Computed values

Within HISS, Re incorporated on the Ge sublattice in A15-type V3Ge (1 out of 8) is found to have a density of states N(E) averaged over approximately E_F ± 0.4 eV of 0.690 states/eV per atom.
Within DFT (PBEsol), N incorporated on the Te sublattice (site 2 of 2) in mitrofanovite Pt3Te4 (1 out of 16) is found to have a density of states N(E) averaged over approximately E_F ± 0.4 eV of 0.361 states/eV per atom.
A neutral vacancy on the C sublattice (next to 1 Mo and 5 Zr) in Zr3MoC2N2 [P1, No. 1] (32-atom simulation cell) was studied in DFT (PBEsol), where its density of states N(E) averaged over approximately E_F ± 0.4 eV equals 0.369 states/eV per atom.
Hg incorporated on the Ga sublattice (9-fold site) in SrPt6Ga4 [P-6m2, No. 187] (1 out of 12) was studied in HSE06 hybrid DFT, where its density of states N(E) averaged over approximately E_F ± 0.4 eV equals 0.270 states/eV per atom.
Within r2SCAN meta-GGA, Zr5Pt3 [P-4m2, No. 115] is found to have a density of states N(E) averaged over approximately E_F ± 0.4 eV of 0.701 states/eV per atom.
Within DFT (PBEsol), a neutral Pb interstitial in Pd3Pb2Se2 [R-3m] (28-atom cell) is found to have a density of states N(E) averaged over approximately E_F ± 0.4 eV of 0.316 states/eV per atom.
A neutral vacancy on the Ir sublattice in CaIrNi [C2/m, No. 12] (36-atom simulation cell) was studied in HSE06 hybrid DFT, where its density of states N(E) averaged over approximately E_F ± 0.4 eV equals 0.452 states/eV per atom.
Hf2TiRu4Al [Pmmm, No. 47] was studied in r2SCAN meta-GGA, where its density of states N(E) averaged over approximately E_F ± 0.4 eV equals 0.345 states/eV per atom, its shear modulus (VRH average) equals 108.8 GPa, its E_VRH equals 279.5 GPa, its mixing energy relative to Hf3Ru4Al and Ti3Ru4Al in the Pmmm structure equals 18.99 meV/atom, its Hill-averaged Poisson ratio equals 0.285 and its polycrystalline P-wave velocity equals 5.663 km/s.
Within r2SCAN meta-GGA, neutral antisite Mg on the Ni sublattice (16-fold site) in MgNi3 [P-4m2, No. 115] (24-atom simulation cell) is found to have a density of states N(E) averaged over approximately E_F ± 0.4 eV of 0.908 states/eV per atom.
Within HSEsol, PtTeSe4 [P-1, No. 2] is found to have a density of states N(E) averaged over approximately E_F ± 0.4 eV of 0.258 states/eV per atom.
Within HSE06 hybrid DFT, TaV2 Laves phase [Fd-3m, No. 227] is found to have a density of states N(E) averaged over approximately E_F ± 0.4 eV of 1.171 states/eV per atom.
Within HSE12, a neutral Nb vacancy (site 1 of 2) in Sr4Nb3O10 [I4/mmm] (34-atom cell) is found to have a density of states N(E) averaged over approximately E_F ± 0.4 eV of 0.035 states/eV per atom.